Computed values

compound & space group & case & functional & remark & formation energy per atom [eV atom⁻¹] \\
\hline
Ge2HfPt4Si2Zr2 & Immm & - & DFT (PBEsol) & - & -0.96 \\
S6TiW2 & P-6m2 & - & HSE06+D3(BJ) & doubtful: it includes the strain energy of another functional's geometry & -1.11 \\
IrLaZn & P-62m & - & MS2 & doubtful: it includes the strain energy of another functional's geometry & -0.52 \\
CrSe2Te4W2 & P3m1 & moments aligned ferromagnetically & DFT-LDA & doubtful: it includes the strain energy of another functional's geometry & -0.13 \\
AsBaLaNiO6 & Cm & - & DFT (PBEsol) & - & -2.17 \\
Ge2Zr & P6/mmm & - & DFT (r2SCAN) & - & -0.10 \\
Cu2MgMnN & P4/mmm & - & LAK & not the ground state; doubtful & 0.04 \\
Al4AsInPSb3 & P1 & ordered, space group P1, 80% unlike pairs & DFT (r2SCAN) & - & -0.36 \\
Se6TaTe2W3 & P-6m2 & - & DFT-LDA & doubtful: it includes the strain energy of another functional's geometry & -0.41 \\
RbNiF6 & R-3m & - & DFT-LDA & - & -2.05 \\
HfMnC & P-62m & - & DFT (PBEsol) & - & -0.42 \\
ClCoTe & C2/m & - & r2SCAN+rVV10 & - & -0.52 \\
AgCu4In3 & P3m1 & - & AM05 & doubtful: it includes the strain energy of another functional's geometry & 0.22 \\
Po2Rb2Zn & Ibam & - & DFT (r2SCAN) & - & -0.89 \\
MgSn3S2Se2 & R-3m & - & hybrid DFT (HSE06) & doubtful: it includes the strain energy of another functional's geometry & -0.61 \\
Hf2SSe7Ta2 & P3m1 & - & HSE06+D3(BJ) & doubtful: it includes the strain energy of another functional's geometry & -1.20 \\
B2Pt3Yb & P6/mmm & - & DFT (PBEsol) & doubtful: two programs disagree under PBEsol & -0.55 \\
Al2GeRu12 & I4/m & - & PET-OMat-S (machine-learned potential) & - & -0.04 \\
HfKS2 & R-3m & - & PBEsol+SOC & doubtful: it includes the strain energy of another functional's geometry & -1.54 \\
CN2OSe2 & P2_12_12_1 & - & PBEsol+D3 & doubtful: it includes the strain energy of another functional's geometry & 0.56 \\
CdSnTi6 & Pmm2 & - & OFR2 & doubtful: it includes the strain energy of another functional's geometry & -0.15 \\
Au2CO3 & P2_1/m & - & PBEsol+D3(BJ) & doubtful: it includes the strain energy of another functional's geometry & -0.41 \\
LiPt3Sb4Sr2 & P-4m2 & - & DFT (PBEsol) & - & -0.80 \\
AuClS2 & C222_1 & - & RPA@r2SCAN & - & -0.13 \\
Al2CoCu6Ru3 & Cm & - & optPBE-vdW & doubtful: it includes the strain energy of another functional's geometry & -0.01 \\
BiNiSn & R-3m & - & r2SCAN+D3(BJ) & - & -0.06 \\
Ag3BiSe4 & Pc & - & TM & doubtful: it includes the strain energy of another functional's geometry & 0.08 \\
Co4Pd & R-3m & moments aligned ferromagnetically & DFT-LDA & doubtful: it includes the strain energy of another functional's geometry & 0.11 \\
MgAuSb & P63/mmc & - & hybrid DFT (HSE06) & doubtful: it includes the strain energy of another functional's geometry & -0.18 \\
Ge6SSeTe4 & P-3m1 & - & revTPSS & - & -0.13 \\
As2Ni4Sb2Zr3 & I-42m & - & DFT (PBEsol) & - & -0.70 \\
AuNiSb4 & P4/mmm & - & DFT (r2SCAN) & - & 0.07 \\